Computed values

An Al atom (bonded to 4 O at 1.74 to 1.82 Å; 4.7 Å from the defect's centre; 1.9 Å into the amorphous Al2O3 from the interface) at interstitial H (charge +1; 1.9 Å into the amorphous SiO2 from the interface) in a stack of amorphous Al2O3 film on amorphous SiO2 was studied in PBEsol ΔSCF on HSE06 geometries (remark: atoms' shifts narrowly missed their lab check; one small model of the interface; the frozen core made Al's shifts 12% off in test molecules), where its core-level Al 2p binding-energy shift (relative to the mean line inside the amorphous Al2O3 without the defect) equals 0.68 eV, its initial-state part of the Al 2p shift (relative to the mean line inside the amorphous Al2O3 without the defect) equals 0.56 eV and its final-state (screening) part of the Al 2p shift (relative to the mean line inside the amorphous Al2O3 without the defect) equals 0.12 eV.
Within PBEsol ΔSCF on r²SCAN geometries, an Al atom (bonded to 1 O at 2.01 Å and 8 Ti at 2.74 to 3.12 Å; in the electrode's outer plane) in a stack of amorphous HfO2 between Ti3AlC(001) electrodes (remark: atoms' shifts narrowly missed their lab check; one small model of the interface; the stack's own moments are left out; the frozen core made Al's shifts 12% off in test molecules) is found to have a core-level Al 2p binding-energy shift (relative to the mean line inside the electrode) of 0.37 eV, an initial-state part of the Al 2p shift (relative to the mean line inside the electrode) of 0.35 eV and a final-state (screening) part of the Al 2p shift (relative to the mean line inside the electrode) of 0.02 eV.
Within r²SCAN ΔSCF, the H-F pair (H_{i}–F_{O}) in alpha-Al2O3 (R-3c, #167) (charge -2, atom: Al with 1 H at 1.54 Å, 1 F at 1.83 Å and 3 O at 1.86 to 2.31 Å, 1.3 Å from the defect) (remark: such values missed their lab check, which had only other elements) is found to have a core-level Al 2p binding-energy shift (relative to the perfect crystal) of -2.16 eV, an initial-state part of the Al 2p shift (relative to the perfect crystal) of -1.50 eV and a final-state (screening) part of the Al 2p shift (relative to the perfect crystal) of -0.66 eV.
Within r²SCAN ΔSCF, a Sb dopant on a N site (Sb_{N}) in AlN (charge 0, atom: Al with 3 N at 1.87 Å and 1 Sb at 2.36 Å, 2.4 Å from the defect) (remark: such values missed their lab check, which had only other elements) is found to have a core-level Al 2p binding-energy shift (relative to the perfect crystal) of -0.60 eV, an initial-state part of the Al 2p shift (relative to the perfect crystal) of -0.24 eV and a final-state (screening) part of the Al 2p shift (relative to the perfect crystal) of -0.36 eV.
An Al atom (bonded to 4 O at 1.74 to 1.85 Å; 2.1 Å from the defect's centre; 4.1 Å into the amorphous Al2O3 from the interface at the Ga face (0001) of GaN) at an O vacancy (charge +2; 3.6 Å into the amorphous Al2O3 from the interface at the Ga face (0001) of GaN) in a stack of Al2O3 layer on the (0001) surface of GaN was studied in HSE06 ΔSCF (remark: atoms' shifts narrowly missed their lab check; one small model of the interface; the glass has partly ordered; includes a wider rearrangement of the stack; the frozen core made Al's shifts 12% off in test molecules), where its core-level Al 2p binding-energy shift (relative to the same atom without the defect) equals 1.30 eV.
Within HSE06 ΔSCF on r²SCAN geometries, the vacancy-Al pair (Va_{Ga}–Al_{Ga}) in GaInO4Zn (P2/m, #10) (Ga and Zn ordered in rows, charge -3, atom: Al with 5 O at 1.73 to 2.14 Å, part of the defect) (remark: such values missed their lab check, which had only other elements) is found to have a core-level Al 2p binding-energy shift (relative to Al on Ga's site at charge 0) of -1.37 eV.
An Al atom (bonded to 3 O at 1.75 to 1.79 Å and 1 N at 1.85 Å; bonded to the added N; 3.7 Å into the amorphous Al2O3 from the interface) at an O vacancy with added N (charge -1; 2.6 Å into the amorphous Al2O3 from the interface) in a stack of amorphous Al2O3 film on amorphous InGaZnO4 was studied in r²SCAN ΔSCF on HSE06 geometries (remark: atoms' shifts narrowly missed their lab check; one small model of the interface; includes a wider rearrangement of the stack; the frozen core made Al's shifts 12% off in test molecules), where its core-level Al 2p binding-energy shift (relative to the same atom without the defect) equals -0.32 eV.
An Al atom (bonded to 4 O at 1.69 to 1.79 Å; 4.5 Å into the amorphous Al2O3 from the interface at the Ga face (0001) of Al0.25Ga0.75N) in a stack of Al2O3 layer on the (0001) surface of Al0.25Ga0.75N was studied in PBEsol ΔSCF on HSE06 geometries (remark: atoms' shifts narrowly missed their lab check; one small model of the interface; the glass has partly ordered; the frozen core made Al's shifts 12% off in test molecules; includes this model's interface dipole), where its core-level Al 2p binding-energy shift (relative to the mean line inside the Al0.25Ga0.75N) equals 0.57 eV, its initial-state part of the Al 2p shift (relative to the mean line inside the Al0.25Ga0.75N) equals -0.18 eV and its final-state (screening) part of the Al 2p shift (relative to the mean line inside the Al0.25Ga0.75N) equals 0.75 eV.
An Al atom (bonded to 1 H at 1.71 Å and 5 O at 1.82 to 1.92 Å; bonded to the added H; 0.1 Å into the amorphous Al2O3 from the interface) at interstitial H (charge -1; 0.3 Å into the amorphous ZrO2 from the interface) in a stack of amorphous ZrO2 on amorphous Al2O3 was studied in r²SCAN ΔSCF on HSE06 geometries (remark: atoms' shifts narrowly missed their lab check; one small model of the interface; the frozen core made Al's shifts 12% off in test molecules), where its core-level Al 2p binding-energy shift (relative to the same atom without the defect) equals -0.61 eV.
Within PBEsol ΔSCF on HSE06 geometries, an Al atom (bonded to 4 O at 1.69 to 1.83 Å; 5.2 Å into the amorphous Al2O3 from the interface) in a stack of amorphous HfO2 on amorphous Al2O3 (remark: atoms' shifts narrowly missed their lab check; one small model of the interface; the frozen core made Al's shifts 12% off in test molecules) is found to have a core-level Al 2p binding-energy shift (relative to the mean line inside the amorphous Al2O3) of 0.24 eV, an initial-state part of the Al 2p shift (relative to the mean line inside the amorphous Al2O3) of 0.23 eV and a final-state (screening) part of the Al 2p shift (relative to the mean line inside the amorphous Al2O3) of 0.01 eV.
An Al atom (bonded to 1 H at 1.68 Å and 3 O at 1.74 to 1.80 Å; bonded to the added H; 2.8 Å into the amorphous Al2O3 from the electrode's outer plane) at H on O's site (1.8 Å into the amorphous Al2O3 from the electrode's outer plane) in a stack of metal-insulator-metal stack (amorphous Al2O3, TiN(001) electrodes, O excess of 5.2 atoms/nm²) was studied in PBEsol ΔSCF on r²SCAN geometries (remark: atoms' shifts narrowly missed their lab check; one small model of the interface; the stack has a lower, rebuilt form; the frozen core made Al's shifts 12% off in test molecules), where its core-level Al 2p binding-energy shift (relative to the same atom without the defect) equals 0.05 eV, its initial-state part of the Al 2p shift (relative to the same atom without the defect) equals 0.20 eV and its final-state (screening) part of the Al 2p shift (relative to the same atom without the defect) equals -0.15 eV.
An Al atom (bonded to 6 O at 1.89 to 2.09 Å; 2.3 Å into the amorphous Al2O3 from the interface) in a stack of Al2O3-covered, gallium-terminated GaSb(001) was studied in r²SCAN ΔSCF on HSE06 geometries (remark: atoms' shifts narrowly missed their lab check; one small model of the interface; the frozen core made Al's shifts 12% off in test molecules), where its core-level Al 2p binding-energy shift (relative to the mean line inside the amorphous Al2O3) equals -0.28 eV.
Within r²SCAN ΔSCF on HSE06 geometries, an Al atom (bonded to 4 O at 1.74 to 1.82 Å; 6.5 Å into the amorphous Al2O3 from the interface) in a stack of Al2O3 on Ga-terminated GaAs(001) (remark: atoms' shifts narrowly missed their lab check; one small model of the interface; the frozen core made Al's shifts 12% off in test molecules) is found to have a core-level Al 2p binding-energy shift (relative to the mean line inside the amorphous Al2O3) of -0.05 eV.
The Sb-Al pair (Sb_{Sn}–Al_{Sn}) in tetragonal rutile O2Sn (charge 0, atom: Al with 6 O at 1.93 to 2.02 Å, part of the defect) was studied in PBEsol ΔSCF on r²SCAN geometries (remark: such values missed their lab check, which had only other elements), where its core-level Al 2p binding-energy shift (relative to Al on Sn's site at charge -1) equals 0.53 eV.